Computed values

1. TiSi$_2$(001) (C54, bare) vs. HfO$_2$ (amorphous, 6.7 OH/nm²), initial uptake of tetrakis(dimethylamido)hafnium after the inhibitor 3-hexyne (100 Pa; a full layer wherever it stays), precursor at 10 Pa: transition-state theory on optB88-vdW//r2SCAN+rVV10 (no better than guessing on published processes) (remark: r2SCAN+rVV10 missed its lab check on sticking probabilities; first steps on ideal surfaces, not a film's selectivity; one patch of a glass that a learned potential made; the slab has a lower form; this approach missed its lab check on selectivity; uptake on TiSi2(001) is rough) log10 of the uptake rate on TiSi2(001) over that on HfO2 (150 °C) -21.2, log10 of the uptake rate on TiSi2(001) over that on HfO2 (250 °C) -19.2, log10 of the uptake rate on TiSi2(001) over that on HfO2 (350 °C) -17.9